Calculations on a neutral interstitial carbon atom in Zr2TiN in Immm (36-atom cell) with hybrid DFT (HSE06) yield a density of states within about 0.4 eV of the Fermi level of 0.418 states/eV per atom.
With DFT (r2SCAN), we obtain for carbon replacing nitrogen (site 1 of 2) in Hf2ZrN2 in R3m (1 in 14) a density of states within about 0.4 eV of the Fermi level of 0.558 states/eV per atom.
With DFT (PBEsol), we obtain for La2Ni3ZnSi4 in P-4m2 a density of states within about 0.4 eV of the Fermi level of 0.438 states/eV per atom.
With DFT (PBEsol), we obtain for cadmium replacing calcium in CaScNi2Al4 in Amm2 (1 in 4) a density of states within about 0.4 eV of the Fermi level of 0.477 states/eV per atom.
Calculations on La substituting for Ba in BaPdAlSi2 in I-4m2 (1 in 5) with TM yield a density of states within about 0.4 eV of the Fermi level of 0.255 states/eV per atom.
Calculations on palladium replacing nickel in TiRh2Ni in P4/mmm (1 in 8) with BEEF-vdW yield a density of states within about 0.4 eV of the Fermi level of 0.971 states/eV per atom.
Calculations on YGaAl2 in P4/mmm with HSE12s yield a density of states within about 0.4 eV of the Fermi level of 0.299 states/eV per atom.
With DFT (r2SCAN), we obtain for platinum replacing palladium in Pd2P in Fm-3m (1 in 16) a density of states within about 0.4 eV of the Fermi level of 0.636 states/eV per atom.
Calculations on Ni3AuO in Pm-3m with hybrid DFT (HSE06) yield a density of states within about 0.4 eV of the Fermi level of 0.389 states/eV per atom.
With TM, we obtain for Mg3ZnAl3 in P63/m (remark: doubtful) a density of states within about 0.4 eV of the Fermi level of 0.378 states/eV per atom.
With hybrid DFT (HSE06), we obtain for boron replacing carbon in Zr6InC in R-3 (1 in 4) (remark: doubtful: the average over energy may be far from the value at the Fermi level itself, and can even change the other way) a density of states within about 0.4 eV of the Fermi level of 0.655 states/eV per atom.
With r²SCAN+rVV10, we obtain for Pb substituting for Nb in A15 Nb3Pt in Pm-3n (1 in 24) a density of states within about 0.4 eV of the Fermi level of 0.912 states/eV per atom.
With r²SCAN+SOC, we obtain for Ga substituting for Sn in Pd2CuSn in P4/mmm (1 in 8) a density of states within about 0.4 eV of the Fermi level of 0.427 states/eV per atom.
Calculations on AgPdAl3 in P3m1 with TM yield a density of states within about 0.4 eV of the Fermi level of 0.206 states/eV per atom.
With DFT (r2SCAN), we obtain for Sb substituting for Cu in Ba2CuO3 in Immm (1 in 5) (remark: doubtful: the average over energy may be far from the value at the Fermi level itself, and can even change the other way) a density of states within about 0.4 eV of the Fermi level of 0.116 states/eV per atom.
Calculations on gold replacing copper (4-fold site) in Ca2MgCu3As4 in P-4m2 (1 in 12) with DFT (PBEsol) yield a density of states within about 0.4 eV of the Fermi level of 0.144 states/eV per atom.
With r²SCAN+D3(BJ), we obtain for phosphorus replacing silicon in Sc2SiTe in R-3m (1 in 7) a density of states within about 0.4 eV of the Fermi level of 0.201 states/eV per atom.
Calculations on Mn5Si3-type Zr5Si3 in P63/mcm with TASK yield a density of states within about 0.4 eV of the Fermi level of 0.429 states/eV per atom.
With optB88-vdW, we obtain for Ti3Rh2NiGaAl2 in Amm2 a density of states within about 0.4 eV of the Fermi level of 0.595 states/eV per atom.
With DFT (r2SCAN), we obtain for the neutral arsenic vacancy in B6N3P2As in P3m1 (48-atom cell) a density of states within about 0.4 eV of the Fermi level of 0.075 states/eV per atom.
With DFT-LDA, we obtain for a neutral Ga vacancy (site 1 of 2) in La5Ga4Al in P4/mmm (40-atom cell) a density of states within about 0.4 eV of the Fermi level of 0.719 states/eV per atom.
Calculations on indium replacing tungsten in WB in C2/c (1 in 14) with DFT-LDA yield a density of states within about 0.4 eV of the Fermi level of 0.380 states/eV per atom.
Calculations on gallium replacing copper in L12 AuCu3 in Pm-3m (1 in 24) with DFT (PBEsol) (remark: doubtful) yield a density of states within about 0.4 eV of the Fermi level of 0.302 states/eV per atom.
Calculations on magnesium replacing niobium in 2H-NbS2 (1 in 8) with GFN1-xTB (tight binding) (remark: doubtful: it relaxed to a cell whose proportions differ from the given one's by over 8%) yield a density of states within about 0.4 eV of the Fermi level of 0.924 states/eV per atom.
With hybrid DFT (HSE06), we obtain for neutral palladium on the platinum site (12-fold site) in Pt2PdAl in Fmmm (32-atom cell) a density of states within about 0.4 eV of the Fermi level of 0.413 states/eV per atom.
Calculations on tungsten replacing titanium (site 3 of 4) in Ti5Nb3CN7 in Cm (1 in 10) with optB88-vdW yield a density of states within about 0.4 eV of the Fermi level of 0.390 states/eV per atom.
With DFT-LDA, we obtain for ScRu4Sn3 in I4/mmm (remark: doubtful) a density of states within about 0.4 eV of the Fermi level of 0.330 states/eV per atom.
Calculations on a neutral Ru vacancy (site 1 of 4) in TaNbRu4Rh2 in Pmm2 (32-atom cell) with hybrid DFT (HSE06) yield a density of states within about 0.4 eV of the Fermi level of 0.720 states/eV per atom.
Calculations on La2PtAuGe4 in P-1 with DFT (PBEsol) (remark: doubtful) yield a density of states within about 0.4 eV of the Fermi level of 0.340 states/eV per atom.
With BEEF-vdW, we obtain for tin replacing tantalum in TaPd2 in Immm (1 in 9) a density of states within about 0.4 eV of the Fermi level of 0.627 states/eV per atom.
With DFT (r2SCAN), we obtain for ZrMo3Hf2Ta2C4N4 in C2/m a density of states within about 0.4 eV of the Fermi level of 0.337 states/eV per atom.
With DFT (PBEsol), we obtain for MgAgSn in I4/mmm a density of states within about 0.4 eV of the Fermi level of 0.356 states/eV per atom.